Simulation summary

1. Bi2 Cu1 Pd9 [P4/mmm, no. 123]: DFT-PBEsol lattice parameter a 4.005 Å, lattice constant c 11.82 Å
2. F2 O1 Re1 [C2/m, no. 12], sheet, number of layers: 2: v2-sregTM density of electronic states g(E) within roughly 0.2 eV on either side of the Fermi level 0.193 states/eV per atom
3. Ca1 O6 Sr5 [C2/m, no. 12]: DFT (LDA) S-wave velocity of the polycrystalline material 3.744 km s⁻¹, θ_D from the mean sound velocity 492.4 K
4. Fe4CoNi3 [I4/mmm], Ag substituting for Ni (next to 2 Co, 8 Fe and 2 Ni), 1 in 12: DFT-PBEsol ΔE_sub 1.4 eV
5. Ga1 Si1 Zr4(101) slab [P4/mcc, no. 124], slab thickness = 4.1 Å: DFT-r2SCAN surface formation energy 1.9 J/m2
6. Al4 Fe1 Mn3 [P4/mmm, no. 123], Ni-on-Fe substitution, 1-in-4 replacement: DFT-PBEsol ΔE_sub -0.8 eV
7. Al3 Rh1 Sc3 Si2 [P-62m, no. 189], Sn-on-Al substitution, 1-in-9 replacement: DFT-HSE06 density of electronic states g(E) within roughly 0.4 eV on either side of the Fermi level 0.284 states/eV per atom
8. ordered CdS0.5Te0.5 [R3m, no. 160], neutral interstitial Cu, 48-atom host supercell: DFT-r2SCAN maximum change in position of a host atom 0.125 Å
9. Zr2GaN [R3m]: SevenNet-l3i5 (machine-learned potential) V/N 16 Å³ per atom
10. B3 Br1 Cl2 O9 Sn6 [R3, no. 146]: DFT-PBEsol m_h* (harmonic average over directions) 0.993 m_e, mixing enthalpy with respect to P321 Sn2BO3Br and P321 Sn2BO3Cl 1.662 meV/atom
11. Al1 La3 O1 [Cmcm, no. 63]: DFT-r2SCAN V/N 26 Å³ per atom
12. Bi2MnNiO6 [P21/c], neutral F interstitial, 40-atom cell: r²SCAN+rVV10 total spin moment m_s of the cell 19 μB, maximum atom-resolved spin moment 2.707 μB
13. Nb1 O8 Ti2 V1(100) slab [Imm2, no. 44], slab thickness = 9.8 Å: DFT-HSE06 magnetization M 0.2 Bohr magnetons per atom
14. Ti3WRu4 [R-3m], (11-20) surface, 10.8 Å film: HSE12s (remark: doubtful: it includes the strain energy of another functional's geometry) surface formation energy 2.6 J/m2
15. Pb5Se3Te2 [Immm]: DFT (LDA) calculated gap between the highest occupied and lowest unoccupied levels 0.050 eV
16. Co1 Pt1 Ti1 W1 [Pmmm, no. 47], Pb-on-Pt substitution, 1-in-8 replacement: DFT-HSE06 ΔE_sub 2.7 eV
17. Ca1 Si1 Sr1(110) slab [F-43m, no. 216], slab thickness = 7.8 Å: DFT-r2SCAN VBM depth below vacuum 3.2 eV
18. Al2 Hf1 O9 Sr3 [P-3m1, no. 164], Ga-on-Al substitution, doped with 16.7% gallium: rev-vdW-DF2 density of electronic states g(E) within roughly 0.4 eV on either side of the Fermi level 0.595 states/eV per atom
19. O4 V1 W1 [P-42_1m, no. 113], Nb-on-W substitution, doped with 25% niobium: PBEsol+U (remark: doubtful: the cells may be in different spin or electronic states, so their differences needn't come from the stated change) total spin moment m_s of the cell 10.71 μB
20. Ni1 O4 V1 [Imma, no. 74], Sn-on-vanadium substitution, 1-in-6 replacement: DFT-HSE06 (remark: doubtful) calculated maximum bandgap in the neighbourhood of the Fermi energy 0.200 eV, calculated gap between the highest occupied and lowest unoccupied levels 0.000 eV, total spin moment m_s of the cell 1 μB, maximum atom-resolved spin moment 0.941 μB
21. ScCo2 [P63/mmc], (10-10) surface, 8.2 Å film: HSE03 density of electronic states g(E) within roughly 0.2 eV on either side of the Fermi level 0.380 states/eV per atom, spin polarisation of the electronic states near the Fermi level -0.66 %, maximum atom-resolved spin moment 2.123 μB
22. La2 O1 Sn1(001) slab [P4/nmm, no. 129], slab thickness = 9.2 Å: DFT-r2SCAN mean nearest-neighbour (NN) spacing 2.620 Å, geometric slab thickness excluding atomic radii 6.177 Å, smallest interatomic separation 2.283 Å
23. Nb1 Pd3 Zr4(110) slab [P4/mmm, no. 123], slab thickness = 9.6 Å: DFT-PBEsol density of electronic states g(E) within roughly 0.2 eV on either side of the Fermi level 1.279 states/eV per atom
24. Al1 Ge2 Pd7 [I4/mmm, no. 139], As-on-Ge substitution, 1-in-6 replacement: SG4 (remark: doubtful: it includes the strain energy of another functional's geometry) ΔE_sub 0.3 eV